crystal, space group, case, method, remark, result
reaction Rh(acac)(cod)* + O* → Rh(CH3C(O)CHC(CH2)O)(cod)* + OH* on Rh(100), -, "acac: acetylacetonate, cod: 1,5-cyclooctadiene", r²SCAN+rVV10//rev-vdW-DF2, the same calculation in rev-vdW-DF2 missed its lab check, Ea relative to separately adsorbed reactants 1.00 eV
the gas-phase ligand exchange TaH2F3 + BH3 → TaH3F2 + BH2F, -, -, collision-limit rate theory on PBE0-D3(BJ)//ωB97X-D3(BJ), "not checked against measurements; no saddle was found, and the real rate may be far lower; the pair may be trapped as a complex", upper-bound log₁₀[k∞(100 °C)/(cm³ molec⁻¹ s⁻¹)] -10.6; upper-bound log₁₀[k∞(200 °C)/(cm³ molec⁻¹ s⁻¹)] -10.2; upper-bound log₁₀[k∞(300 °C)/(cm³ molec⁻¹ s⁻¹)] -9.9; upper-bound log₁₀[k∞(400 °C)/(cm³ molec⁻¹ s⁻¹)] -9.7
the reaction Ir(CH2CHCH2)* → Ir(CH2CCH2)* + H* on Ir(111) precovered with 5.8 N per nm², -, 1.03 nm² cell, optB88-vdW//rev-vdW-DF2, this method puts whole depositions too far uphill, "reaction energy E_rxn, non-interacting separate adsorbates 1.11 eV"
amorphous In-Zn oxide (In:Zn = 1:1), -, "O atom (bonded to 3 In and 1 Zn; 3.98 Å from the defect) at interstitial H (charge +1; as a hydroxyl; nearest metals Zn at 2.5 Å, Zn at 2.5 Å, In at 2.7 Å, In at 3.0 Å and In at 3.0 Å)", r2SCAN, "such values missed their lab check; a learned potential made the glass; the sign means little, as η is near 1", ¹⁷O quadrupole coupling C_Q (eQV_zz/h) -1.13 MHz; ηQ 0.92
amorphous indium gallium zinc oxide with an atomic ratio of In:Ga:Zn = 1:4:1, -, "Zn atom (bonded to 5 O at 1.91 to 2.22 Å), quenched sample no. 5, free of defects", r²SCAN with semicore states, such values missed their lab check; a learned potential made the glass, ⁶⁷Zn C_Q -15.1 MHz
elementary step H2O* → OH* + H* on CO-covered Mo(110) with 12.5 preadsorbed CO per nm², -, surface cell area 1.12 nm², harmonic transition-state theory on RPBE//rev-vdW-DF2, "the reactant is unbound in this method, so this means little", log10 of the forward rate constant in s⁻¹ at 200 °C 8.2; log10 of the forward rate constant in s⁻¹ at 300 °C 9.1; log10 of the forward rate constant in s⁻¹ at 400 °C 9.8
tetragonal (P42/nmc) HfO2 with Gd on 6.25% of the cation sites and compensating vacancies on 1.56% of the O sites, -, "clamped to the polar phase's (001) plane at -3% biaxial strain, in its own lowest orientation, one quasi-random Hf30Gd2O63 cell", r²SCAN+rVV10, this method missed its lab check, ΔE relative to the polar Pca2_1 film 15.1 meV per formula unit
β-Si3N4(0001) with surface densities of 6.0 nm⁻² for NH2 and 6.0 nm⁻² for NH, -, "band of the less bonded N-H stretch of hydrogen-bonded NH2 bonded to Hf and Si (one mode per cell) at the reacting site before the step N-HfCl3* + NH3 → N-HfCl2(NH2)* + HCl (earlier: HfCl4 binds at N-H and loses Cl as HCl), cell area 1.5 nm²", PBEsol, -, ⟨d⟩ of the stretching bonds 1.029 Å
3C-gallium phosphide, -, "mercury substituting for gallium (HgGa), charge 0, spin 1/2, about Cs symmetry, nucleus: Ga with 4 P at 2.34 to 2.37 Å, 2.34 Å from the atom with the most spin, mean of 2 alike", PBEsol on HSE06 geometries, probably depends on the cell's size; sensitive to the k-mesh; the isotropic part lacks core polarization, isotropic hyperfine parameter a(⁶⁹Ga) -16.0 MHz; anisotropic part (A∥ − a_iso)/2 of the ⁶⁹Ga hyperfine interaction 1.81 MHz
HZO, "Pc, No. 7", "lanthanum substituting for hafnium (LaHf), total spin moment of 2 μB in the +1 charge state and 1 μB in the 0 charge state", HISS, the same atoms are lower as another defect; the host also self-traps holes; such values missed their lab check, vertical photoionization energy for hole emission from charge state +1 2.54 eV
amorphous indium gallium zinc oxide with an atomic ratio of In:Ga:Zn = 1:2:1, -, "O atom (bonded to 3 Ga; 3.58 Å from the defect) at an O vacancy (charge 0; the missing O was bonded to 1 In and 2 Zn; nearest metals Zn at 1.6 Å, In at 1.6 Å, Zn at 1.9 Å, Ga at 3.4 Å and Ga at 3.6 Å)", r2SCAN, not checked against measurements; a learned potential made the glass; with the core hole its sign may differ, "O 1s XPS binding energy shift (initial-state approximation) referenced to the mean of all O sites in the defect-free film 0.06 eV; O 1s binding energy shift without final-state effects, relative to the same atom in the absence of the defect -0.03 eV"
a-SiO2 (4.1 OH/nm²), -, "etch step (*O)SiF3 + HCl(g) + NH3(g) → *OH + NH3(g) + SiClF3(g) (HCl breaking the last Si-O back bond, with NH3 as the proton's relay; once the site has reacted with 2 HF), at the silicon atom originally bound to fluorine at 1.56, 1.57 and 1.57 Å and to oxygen at 1.60 Å, with the 1.60 Å bond being cleaved, 1.45 nm² slab model", HSE06-D3(BJ)//r²SCAN+rVV10, "r2SCAN+rVV10 missed its lab check on barriers; a barrierless path may exist; a higher saddle may lie on the way; one patch of a glass that a learned potential made; one site of one small amorphous model; the saddle covers only a later part of the step; the surface is metastable, as it has a lower form", E(TS) − E(separated reactants) -0.41 eV
amorphous indium gallium zinc oxide with an atomic ratio of In:Ga:Zn = 2:1:1, -, "Ga atom (bonded to 4 O; 3.58 Å from the defect) at interstitial H (charge +1; as a hydroxyl; nearest metals Ga at 2.4 Å, Ga at 2.6 Å, Ga at 2.8 Å, In at 3.1 Å and Zn at 3.1 Å)", r2SCAN, "such values missed their lab check; a learned potential made the glass; the sign means little, as η is near 1", nuclear quadrupole coupling constant C_Q of ⁷¹Ga -17.8 MHz; ηQ 0.93
pristine Ta(110), -, "ordered monolayer of the phosphonic acid C10H6F17O3P (R-PO(OH)2 → RPO3* + H2, R = 1H,1H,2H,2H-perfluorodecyl), grafting density 3.72 molecules/nm², 2 per simulation cell", BEEF-vdW on rev-vdW-DF2 geometries, not checked against measurements, monolayer formation energy per molecule from the uncoated substrate and the vapor (negative values favorable) -4.45 eV; work function of the bare surface 5.01 eV
hydroxylated (001) surface of monoclinic HfO2 with 7.6 bridging OH groups per nm², -, "O atom (bonded to Mo; accepting an H bond from O) of intact adsorbed MoO2Cl2, coverage 0.95 × 10¹⁴ cm⁻²", PBEsol ΔSCF on r²SCAN+rVV10 geometries, "its lab check passed, but had no case like this", "O 1s core ionization energy (relative to the vacuum level of the surface with no adsorbate, calibrated using one experimental peak) 536.56 eV; ΔBE(O 1s) vs. the substrate peak 1.16 eV"
C, Fd-3m, "As on C's site next to interstitial H, net spin 1 μB at charge +1 and 0 μB at charge 0, in a metastable form at charge 0", HISS, the pair isn't bound at some charges; such values missed their lab check, "Eem for electron capture at q = +1 (vertical, if radiative) 2.52 eV; E_opt (vertical), electron photoionization to the conduction band from charge 0 3.11 eV; vertical emission energy for radiative capture of a hole by the defect in charge state 0 2.91 eV; vertical photoionization energy for hole emission from charge state +1 3.50 eV"